First-principles data

Crystal & Space group & Method & Remark & Result \\
\hline
Tc$_{2}$SbO$_{6}$ & C2/c & DFT-HSE06 & - & magnitude of the largest Tc magnetic moment within atomic spheres 1.14 μB \\
Na2Li3IrO6 & C2/m & DFT-HSE06 & - & magnitude of the largest Ir magnetic moment within atomic spheres 0.83 μB; magnitude of the largest O magnetic moment within atomic spheres 0.19 μB \\
RaMn$_{2}$O$_{9}$P$_{2}$ & C2 & DFT-HSE06 & - & magnitude of the largest Mn magnetic moment within atomic spheres 3.28 μB \\
CuErCsSe$_{3}$ & Cmcm & DFT-HSE06 & 4f moments left out & magnitude of the largest Cu magnetic moment within atomic spheres 0.31 μB; magnitude of the largest Se magnetic moment within atomic spheres 0.16 μB \\